First-principles data

PbSn4Se5 in I4/mmm was studied in DFT-PBE, where its incompressibility equals 48 GPa.
BiNbCl8 in C2/m, #12 was studied in PET-OMat-S+D3(BJ) (machine-learned potential), where its incompressibility equals 12 GPa.
Within DFT-PBE, Nb5Ge3 in I4/mcm, #140 (biaxial ε_∥ = -2%, (001) plane) is found to have an average volume per atom of 16.6 Å3/atom.
Within DFT-PBEsol, InGaAlP3 in P63mc, #186 is found to have an average volume per atom of 21.9 Å3/atom.
zinc-blende AlP (uniaxial ε_[110] = +3.6%, ε_⊥ = 0) was studied in PET-OMat-S+D3(BJ) (machine-learned potential), where its elastic strain energy equals 12.41 meV atom⁻¹ and its applied uniaxial stress (σ > 0 for tension) equals 5.346 GPa.
RbSn2As3O12 in R-3, #148 was studied in MS2, where its computed E_g^dir equals 3.108 eV.
Within CHGNet 0.3.0 (machine-learned potential), PtNiSi2 in Pmn21, #31 (uniaxially strained by -3% along [010]) is found to have an elastic strain energy of 1.530 meV atom⁻¹ and an applied uniaxial stress (σ > 0 for tension) of -1.056 GPa.
In the lab, unstrained InP (F-43m) shows a hole mass of 0.56 m_e (300 K). Within DFT-r2SCAN, zinc-blende InP in F-43m (+1.2% biaxial strain in the (001) plane) is found to have a m_h* (harmonic average over directions) of 0.159 mₑ.
CuZnCr4O8 in F-43m, #216 was studied in PBE+U, where its average volume per atom equals 10.9 Å3/atom.
PbGeO2 in P4/nmm, #129 was studied in rev-vdW-DF2, where its lattice constant a equals 3.804 angstrom, its unit cell dimension c equals 9.744 angstrom, its density ρ equals 7.346 g/cm3 and its nearest-neighbor distance averaged over all atoms equals 2.178 angstrom.
Pt4GeV in P-6m2, #187 (biaxial ε_∥ = +1.2%, (0001) plane) was studied in DFT (LDA), where its density of electronic states g(E) within roughly 0.2 eV on either side of the Fermi level equals 0.948 states/eV per atom, its spin polarization around the Fermi energy equals 27.88 % and its maximum local spin moment equals 0.925 Bohr magnetons.
ZnBi2PbO6 in R3 was studied in HSEsol, where its computed band-gap energy equals 2.76 eV.
CuMg4P3 in P-6m2, #187 (external pressure of 1 GPa) was studied in DFT-PBE, where its density of electronic states g(E) within roughly 0.2 eV on either side of the Fermi level equals 0.318 states/eV per atom.
A nanosheet of GeSe (uniaxial strain of -2% in the sheet plane, transverse to the shortest primitive vector) was studied in DFT-r2SCAN, where its electron affinity (EA) equals 3.33 eV.
A nanosheet of WAsBr (both in-plane lattice constants changed by +2%) was studied in HSE06@PBE (remark: doubtful), where its electron affinity (EA) equals 4.63 eV.
ordered Mg0.5Cd0.5Se0.75Te0.25 in Pmm2, #25 was studied in GLLB-SC, where its m_h* (harmonic average over directions) equals 0.677 mₑ.
PbFe2ZrO6 in R3, #146 (uniaxially strained by +1% along [0001]) was studied in DFT-PBE, where its average volume per atom equals 12.4 Å3/atom.
Ru7Ni in P4/mmm, #123 was studied in PET-OMat-S (machine-learned potential), where its lowest optical phonon frequency at Γ (imaginary shown as negative) equals -215.9 cm-1.
TaVC2 in P-6m2, #187 was studied in DFT-PBEsol, where its density ρ equals 9.024 g/cm3, its nearest-neighbor distance averaged over all atoms equals 2.066 angstrom, its lattice constant a equals 3.579 angstrom, its unit cell dimension c equals 4.246 angstrom and its average distance from the V site to its 4 nearest neighbors equals 2.080 angstrom.
Within DFT-PBEsol, NbZrO4 in P4/mmm, #123 (uniaxially strained by +1.2% along [110]) is found to have a lattice constant a of 3.569 angstrom, a unit cell dimension c of 4.958 angstrom, a density ρ of 6.527 g/cm3, a nearest-neighbor distance averaged over all atoms of 2.161 angstrom, a distance from oxygen to the closest atom in its first coordination shell of 2.156 angstrom and a distance from O to its farthest first-shell neighbor of 2.542 angstrom.
RuCoSn2 in P21, #4 (biaxial ε_∥ = +1%, (010) plane) was studied in DFT-PBE (remark: doubtful), where its density of electronic states g(E) within roughly 0.2 eV on either side of the Fermi level equals 0.512 states/eV per atom and its spin polarization around the Fermi energy equals -47.25 %.
ordered GeS0.2Te0.8 in I4/mmm, #139 was studied in vdW-DF-C09, where its average volume per atom equals 25.7 Å3/atom.
Within HSE06@PBE, MgCaCl4 in P2/m, #10 is found to have a computed E_g^dir of 6.440 eV.
Within WC, LaCu2Si2 in I4/mmm (remark: doubtful: it includes the strain energy of another functional's geometry) is found to have a heat of formation of -0.60 eV atom⁻¹.